DFT results

crystal	space group	system	functional	remark	E_vac − E_CBM [eV]	experiment
Tl2SeI4	I4/mmm	(101) surface, 5.9 Å film	TASK	-	3.44	-
CdCl2	R-3m	freestanding sheet, 1 layer	r²SCAN+D3(BJ)	-	3.68	-
MgSO4	I-4	(100) surface, 5.2 Å film	DFT (r2SCAN)	-	2.24	-
KTlS	P21/m	(100) surface, 11.1 Å film	hybrid DFT (HSE06)	-	1.59	-
Pt3TeS4Se	-	neutral S vacancy (site 2 of 2) in a sheet, 36-atom cell	DFT (PBEsol)	doubtful	4.26	-
ordered Hf0.5Zr0.25Ti0.25Se2	C2/m	freestanding sheet, 3 layers	rVV10	-	5.43	-
YFBr2	-	Te_Br in a sheet, 1 in 18	hybrid DFT (HSE06)	-	5.14	-
Li2YO6I	R-3	(11-20) surface, 7.7 Å film	HISS	-	4.52	-
IrIn2BiO8	Cmmm	(010) surface, 6.9 Å film	hybrid DFT (HSE06)	not the ground state	5.86	-
ZrPt2S6	C2/m	sheet, 1 layer	HSE06+D3	-	4.50	-
SnZnSSe	R3m	freestanding sheet, 2 layers	HSE06@PBE	doubtful	3.76	-
BeGeN2	Pna21	(100) surface, 12.9 Å film	MS-PBEl	-	3.74	-
RbTiSe2	-	(001)-oriented film, about 8 Å thick (on the ordered crystal's own axes), with Te for the outermost Se	hybrid DFT (HSE06)	-	3.96	-
ordered Mg0.4Cd0.2Zn0.4S	I-4m2	(100) surface, 5.9 Å film	HSEsol	-	3.30	-
La2LuScO6	P3m1	(11-20) surface, 3.7 Å film	sX-LDA	-	1.29	-
Sc2MoO6	P42/mnm	(001) surface, 13.9 Å film	DFT (PBEsol)	-	2.67	-
RbMgAgTe2	-	(100) film, about 9 Å thick, with S for the outermost Te	LDA+SOC	-	3.12	-
LiRaFeF6	P312	(11-20) surface, 10.6 Å film	DFT (PBEsol)	-	5.50	-
Al2O3	Cmc21	(100) surface, 9.7 Å film	hybrid DFT (HSE06)	-	5.81	Al2O3 (amorphous): electron affinity = 3 eV
RbNbS3	Cmc21	(010) surface, 18.2 Å film	HSEsol	-	4.66	-
Cs4RuO4	I4/m	(100) surface, 8.5 Å film	hybrid DFT (HSE06)	not the ground state	0.99	-
ordered GeSe0.75Te0.25	P21/m	freestanding sheet, 1 layer	r²SCAN+rVV10	-	3.31	-
Cs2GeCl5Br	I4mm	(100) surface, 3.7 Å film	DFT (r2SCAN)	-	4.07	-
PbZnSeTe	-	freestanding sheet	DFT (PBEsol)	doubtful	4.33	-
LaHBr2	P63/mmc	freestanding sheet, 2 layers	rev-vdW-DF2	-	3.50	-
LiI	Fm-3m	(110) surface, 6.3 Å film	MS-PBEl	-	1.80	LiI (Fm-3m): electron affinity = 1.4 eV
RaTe	Fm-3m	(001) surface, 10.7 Å film	DFT (PBEsol)	-	2.52	-
RbAuS2	Cmcm	(100) surface, 14.2 Å film	DFT (PBEsol)	-	3.94	-
ZnO	Pnma	(100) surface, 14.2 Å film	r²SCAN+D3(BJ)-ATM	-	4.66	ZnO (P63mc): electron affinity = 4.5 eV
NaVF4	P21/c	(001) surface, 11.0 Å film	DFT (r2SCAN)	-	4.31	-
Ga2PBi	I-42d	(110) surface, 10.4 Å film	HISS	-	3.89	-
SrBe2PAs	I4mm	(100) surface, 3.7 Å film	HSE03	doubtful: the cells may differ in a second way, such as a distortion that only some of them made, so their differences needn't come from the stated change	2.93	-